Calculated properties

We ran PBEsol on ordered In0.25Al0.75P [P-4m2] (on the lattice of InGa3P4) and found that its calculated electronic band gap is 1.39 eV.